Task: estimate the r²SCAN result for magnesium orthogermanate [Fd-3m].
Answer: net magnetic moment μ 0.00 μB/atom

Q: What does r²SCAN+rVV10 give for Cs2MgSnTe4 [I-42m]?
A: The net magnetic moment μ is 0.00 μB/atom.

Task: estimate the r²SCAN+U result for Nd4NiMn3O12 [P-1] (remark: 4f moments left out).
Answer: net magnetic moment μ 0.65 μB/atom

Q: What does HSEsol give for Be2B2O5 [Imm2]?
A: The net magnetic moment μ is 0.00 μB/atom.

Q: What does PBEsol give for Zr2B2C [R-3m]?
A: The net magnetic moment μ is 0.00 μB/atom.

Task: estimate the r²SCAN+rVV10 result for aluminum oxyfluoride [R3m].
Answer: net magnetic moment μ 0.00 μB/atom

Task: estimate the r²SCAN result for Ba3MoN3 [P63/m].
Answer: net magnetic moment μ 0.00 μB/atom

Task: estimate the r²SCAN+U result for maricite sodium iron phosphate.
Answer: net magnetic moment μ 0.00 μB/atom

Q: What does r²SCAN give for ZnBeS2 [R3m]?
A: The net magnetic moment μ is 0.00 μB/atom.

Q: What does r²SCAN+U give for Pb3Zn3W2O12 [Ia-3d]?
A: The net magnetic moment μ is 0.00 μB/atom.

Q: What does r²SCAN give for orthorhombic MgGeN2 [Pna21]?
A: The net magnetic moment μ is 0.00 μB/atom.

Q: What does r²SCAN+rVV10 give for PbSn7O16 [P2]?
A: The net magnetic moment μ is 0.00 μB/atom.

Task: estimate the r²SCAN result for Sn6GeO8 [F-43m].
Answer: net magnetic moment μ 0.00 μB/atom

Q: What does r²SCAN+U give for Ba5AgV3O12 [P63/m]?
A: The net magnetic moment μ is 0.00 μB/atom.

Q: What does r²SCAN+rVV10 give for α-beryllium chloride?
A: The net magnetic moment μ is 0.00 μB/atom.

Q: What does r²SCAN give for Hf5BN4 [I4/m]?
A: The net magnetic moment μ is 0.00 μB/atom.